Computed values

At the r2SCAN+rVV10 level, LiMg4Sb3 (space group R-3m) shows an electron DOS mass of 1.08 mₑ, a minimum directional electron effective mass of 0.23 mₑ, a heaviest principal electron mass of 0.51 mₑ, a splitting between the lowest and next conduction bands at the conduction band minimum of 0.18 eV, a hole DOS mass of 0.63 mₑ and an effective hole mass mh* along the direction of smallest mass of 0.14 mₑ. At the r²SCAN level, Li2SrNb2O7 (space group I4/mmm) (remark: or more) shows a heaviest principal electron mass of 50 mₑ. According to HSE, KBa3SnSb (space group Pmc21, No. 26) has a computed smallest valence-to-conduction band separation at the same k-point of 0.70 eV. According to r2SCAN+rVV10, SnP2O4F5 (space group I4/m, No. 87) has an E_form of -2.47 eV/atom. According to r2SCAN, from the optical spectrum, Y3In (space group Pm-3m, No. 221) has a plasma frequency ωp of the free electrons of 2.73 eV. According to r²SCAN, RbLiWO4 (space group P31c) has a total magnetic moment per atom of 0.00 Bohr magnetons per atom. According to r²SCAN, B2 TiOs has a mass per unit volume of 13.52 g cm⁻³, a decomposition energy (negative if stable) of -275 meV/atom, an E_coh per atom of 7.21 eV/atom and a density of states at the Fermi level of 0.16 per eV per atom. According to HSE, Hg3GaSn2F9 (space group P-1, No. 2) has a computed smallest valence-to-conduction band separation at the same k-point of 2.63 eV. According to vdW-DF-cx, Ta2NbS3Cl3 (space group P3m1, No. 156) has a computed smallest valence-to-conduction band separation at the same k-point of 0.96 eV. According to Boltzmann equation in PET-MAD, on a structure that the potential relaxed and DFT didn't, In6WO12 (space group R-3, No. 148) (temperature: 300) has a MLIP-BTE fraction of phonon thermal conductivity arising from intermode tunneling at room temperature of 23 %, a fractional four-phonon scattering rate Γ4/Γ_tot of heat-carrying phonons at room temperature from the Boltzmann transport equation (BTE) using an ML interatomic potential of 6 % and a thermal-conductivity-weighted median phonon mean free path at room temperature from the BTE with a machine-learning interatomic potential of 16.9 nm. According to r²SCAN, KB5C (space group P4mm) has an E_form of -0.20 eV/atom. At the r²SCAN level, KZnVO4 (space group I-4, No. 82) shows a high-frequency dielectric constant ε∞ of 2.91, a lowest optical phonon frequency at Γ of 68 cm-1, a maximum phonon frequency ω_max at Γ (with NAC) of 929 cm-1 and an average polar-mode frequency ⟨ω⟩ of 106 cm-1. At the HSE level, RbBaAs (space group P-62m, No. 189) shows a computed smallest valence-to-conduction band separation at the same k-point of 0.98 eV. According to r2SCAN, from the optical spectrum, Heusler YPd2Pb (space group Fm-3m, No. 225) has a plasma frequency ωp of the free electrons of 5.07 eV. According to GGA-PBEsol, BaAg4Sb2 (space group Cmmm, No. 65) has a mass per unit volume of 8.11 g cm⁻³ and a density of states at the Fermi level of 0.36 per eV per atom. According to r2SCAN+rVV10, ditellurium chloride (space group Pnma, No. 62) has an electron DOS mass of 4.59 mₑ, a minimum directional electron effective mass of 0.70 mₑ, a heaviest principal electron mass of 2.88 mₑ, a splitting between the lowest and next conduction bands at the conduction band minimum of 0.44 eV, a hole DOS mass of 1.16 mₑ and an effective hole mass mh* along the direction of smallest mass of 0.20 mₑ.